Calculated properties

At the r2SCAN+rVV10 level, Au(001) on SiC(10−10) (4H structure) (remark: this method failed its lab check) shows an interface separation energy of 2.68 J m⁻², an interfacial work of adhesion (bounded above by 2γ of the metal) of 2.68 J m⁻² and an equilibrium contact angle of 22 deg. In the lab, Au on SiC shows a work of adhesion of 0.26 J/m² (1423 K, liquid metal).
At the r2SCAN+rVV10 level, the hexagonal Ti2GaN (0001)/hafnium oxide (010) [Pbca] interface (remark: this method failed a lab check: work of separation) shows a work of separation per unit area of 3.23 J m⁻².
According to r2SCAN+rVV10, the monoclinic XeF3 (010)/hexagonal cadmium sulfide (10-10) interface has a work of separation per unit area of 0.24 J m⁻², a closest atomic contact across the interface of 2.41 Å and a dipole potential step across the interface of -0.39 eV.
At the r2SCAN+rVV10 level, Pd(001) on Nb2O5(111) (B-type pentoxide structure) (remark: this method failed a lab check: a work of adhesion's change between two substrates) shows an interface separation energy of 1.13 J m⁻², an interfacial work of adhesion (bounded above by 2γ of the metal) of 1.13 J m⁻² and an equilibrium contact angle of 117 deg.
At the r2SCAN+rVV10 level, the monoclinic Pd5B2 (100)/orthorhombic cadmium diphosphide (100) interface (remark: this method failed a lab check: work of separation) shows a work of separation per unit area of 2.16 J m⁻².
At the r2SCAN+rVV10 level, the trigonal hafnium disulfide (0001)/monoclinic niobium pentoxide (001) interface shows a work of separation per unit area of 0.22 J m⁻², a closest atomic contact across the interface of 2.19 Å and a dipole potential step across the interface of 0.14 eV.
At the r2SCAN+rVV10 level, the orthorhombic nickel germanide (001)/cubic palladium (100) interface shows a work of separation per unit area of 3.95 J m⁻², a closest atomic contact across the interface of 2.33 Å and a contact potential of -0.57 eV.
According to r2SCAN+rVV10, dinickel boride (112) with a copper (001) overlayer has an interface separation energy of 3.74 J m⁻², an interfacial work of adhesion (bounded above by 2γ of the metal) of 3.74 J m⁻², an equilibrium contact angle of 32 deg and an interfacial distance of 1.29 Å.
According to r2SCAN+rVV10, the hexagonal gallium nitride (10-10)/orthorhombic zinc chloride (110) interface has a work of separation per unit area of 0.92 J m⁻², a closest atomic contact across the interface of 1.91 Å and a dipole potential step across the interface of -0.01 eV.
According to r2SCAN+rVV10, the tetragonal iridium oxide (100)/trigonal Ho2O2Se (01-11) interface (remark: this method failed a lab check: work of separation) has a work of separation per unit area of 1.62 J m⁻².
At the r2SCAN+rVV10 level, the cubic zirconium nitride (100)/orthorhombic Cu2HgSiSe4 (010) interface (remark: this method failed a lab check: work of separation) shows a work of separation per unit area of 1.17 J m⁻².
According to r2SCAN+rVV10, the orthorhombic palladium disulfide (001)/cubic barium stannate (110) interface has a work of separation per unit area of 0.42 J m⁻², a closest atomic contact across the interface of 1.59 Å and a dipole potential step across the interface of 0.31 eV.
At the r2SCAN+rVV10 level, P21/c SrNb2O6(010) on I-42d ZnGeAs2(110) shows a work of separation per unit area of 0.62 J m⁻², a closest atomic contact across the interface of 1.90 Å and a dipole potential step across the interface of -1.16 eV.
According to r2SCAN+rVV10, the cubic thulium nitride (100)/cubic gallium antimonide (110) interface has a work of separation per unit area of 0.55 J m⁻², a closest atomic contact across the interface of 2.02 Å and a dipole potential step across the interface of -1.55 eV.
At the r2SCAN+rVV10 level, P-3m1 MgBr2(0001) on Pm-3m PbTiO3(100) shows a work of separation per unit area of 0.28 J m⁻², a closest atomic contact across the interface of 3.18 Å and a dipole potential step across the interface of -0.20 eV.
According to r2SCAN+rVV10, vanadium pentoxide (001) with an iron (110) overlayer (remark: this method failed a lab check: a work of adhesion's change between two substrates) has an interface separation energy of 2.03 J m⁻², an interfacial work of adhesion (bounded above by 2γ of the metal) of 2.03 J m⁻² and an equilibrium contact angle of 107 deg.